Calculated properties

Task: estimate the DFT (PBEsol) result for the neutral zirconium vacancy (4-fold site) in tetragonal Zr$_3$PbO$_8$ [I-42m] (calculated in a cell of 24 atoms).
Answer: total magnetization of the cell 4 μ_B and highest spin magnetic moment among all atomic sites 0.610 μ_B

Task: estimate the DFT-LDA result for molybdenum at the titanium position in tetragonal TiIrRhIn [I-4m2] (site fraction 1/8) (remark: doubtful).
Answer: total magnetization of the cell 0.778 μ_B

Task: estimate the HLE16 result for sulfur at the oxygen position in cubic Sr$_2$ZrMnO$_6$ [Fm-3m] (site fraction 1/24) (remark: not the ground state).
Answer: total magnetization of the cell 12 μ_B and highest spin magnetic moment among all atomic sites 3.352 μ_B

Q: What does r2SCAN meta-GGA give for a neutral Ca vacancy in CaMn2NAs [Cmcm] (30-atom cell) (remark: doubtful)?
A: The total magnetization of the cell is 0.491 μ_B and the highest spin magnetic moment among all atomic sites is 3.323 μ_B.

Task: estimate the r2SCAN+rVV10 result for molybdenum at the indium position (site 2 of 2) in epsilon-InSe (site fraction 1/16) (remark: doubtful).
Answer: total magnetization of the cell 3 μ_B and highest spin magnetic moment among all atomic sites 2.071 μ_B

Q: What does DFT (PBEsol) give for N substituting for S in Ba3Cr2S6 [R-3c] (1 in 24) (remark: not the ground state)?
A: The total magnetization of the cell is 21 μ_B and the highest spin magnetic moment among all atomic sites is 2.966 μ_B.

Task: estimate the SCAN+rVV10 result for manganese at the ruthenium position in orthorhombic Mg$_2$RuH$_4$ [Cmcm] (site fraction 1/8).
Answer: total magnetization of the cell 1 μ_B and highest spin magnetic moment among all atomic sites 0.959 μ_B

Q: What does DFT (PBEsol) give for cesium at the potassium position in a sheet of KOsOCl$_4$ (site fraction 1/4) (remark: doubtful)?
A: The total magnetization of the cell is 2.658 μ_B.

Q: What does r2SCAN meta-GGA give for magnesium at the scandium position in monoclinic ScGaAlInN$_4$ [Pm] (site fraction 1/4)?
A: The total magnetization of the cell is 1 μ_B and the highest spin magnetic moment among all atomic sites is 0.171 μ_B.

Task: estimate the DFT (PBEsol) result for gallium at the cadmium position in monoclinic K$_2$CdAsH [P2$_1$/m] (site fraction 1/8) (remark: doubtful).
Answer: total magnetization of the cell 0.417 μ_B and highest spin magnetic moment among all atomic sites 0.015 μ_B

Task: estimate the TASK result for neutral interstitial boron in triclinic NaBH$_3$ [P-1] (calculated in a cell of 60 atoms).
Answer: total magnetization of the cell 1 μ_B and highest spin magnetic moment among all atomic sites 0.231 μ_B

Q: What does HSE06 hybrid DFT give for the neutral antimony vacancy (site 3 of 3) in monoclinic GaAl$_5$As$_3$Sb$_3$ [Pm] (calculated in a cell of 24 atoms) (remark: doubtful)?
A: The total magnetization of the cell is 0.000 μ_B and the highest spin magnetic moment among all atomic sites is 0.000 μ_B.